Simulation summary

a-SiO2 slab carrying 1.4 free OH per nm² of surface, etch step (*O)SiF3 + HF(g) + NH3(g) → *OH + NH3(g) + SiF4(g) (HF breaking the last Si-O back bond, with NH3 as the proton's relay; once the site has reacted with 2 HF), initial coordination shell of the reacting Si: 3 F at 1.56, 1.57 and 1.58 Å plus 1 O at 1.59 Å, scissile bond 1.59 Å, supercell area 1.45 nm² by r2SCAN+rVV10 (remark: not checked against measurements; one patch of a glass that a learned potential made; one site of one small amorphous model; the surface is metastable, as it has a lower form) -> total binding energy of the two coadsorbed reactants relative to the free molecules and surface (negative if bound) -1.43 eV, energy of reaction for infinitely separated reactants and products -0.04 eV, energy of reaction for the most favourable site examined, with reactants and products at infinite separation -0.12 eV, ΔE (separated reactants → adsorbed products) -1.28 eV, desorption energy E_des of both gas-phase products 1.25 eV
(0001) face of beta-Si3N4 bearing 6.0 fluorine atoms and 6.0 NH groups per square nanometer, etch step (*N)2(*NH)SiF + HF(g) + H2O(g) → (*N)(*NH)SiF2 + *NH + H2O(g) (HF breaking the Si-N back bond (to *N), with H2O as the proton's relay), 1.50 nm² surface cell by RPBE//r2SCAN+rVV10 (remark: not checked against measurements) -> total binding energy of the two coadsorbed reactants relative to the free molecules and surface (negative if bound) -0.33 eV, energy of reaction for infinitely separated reactants and products 0.80 eV, energy of reaction for the most favourable site examined, with reactants and products at infinite separation 0.08 eV, ΔE (separated reactants → adsorbed products) 0.75 eV